ReO3-type WO3 / PBE0@PBE / calculated band gap: 2.79 eV; vs experimental value: WO3 (P21/c): band gap 2.6 eV
TiAgCoAl (P4mm) / LDA / calculated band gap: 0.00 eV
HfZrSe4 (C2/m), uniaxially strained by -3% along [100] / HSE06 (remark: doubtful: the step to a band edge, which was taken from another method's bands, may not hold here) / calculated band gap: 0.59 eV
rock-salt SnTe (Fm-3m) / PBE (remark: doubtful: so small a gap may close between the k-points) / calculated band gap: 0.02 eV; vs experimental value: band gap 0.18 eV (NaCl type, 300 K)